First-principles data

[HISS] O interstitial at the a-SiO2/a-InGaZnO4 interface, structural model 2, 1.1 Å from interface 2 in a-SiO2, coordinated by 1 In and 1 O in the +1 charge state and by 3 In in the -2 charge state (remark: one site in one model; includes a wider rearrangement of the stack; the defect moves or rebonds away from this site; the same calculation in HSE06 missed its lab check): thermodynamic transition level ε(0/-2) relative to the valence band maximum of amorphous InGaZnO4 = 2.12 eV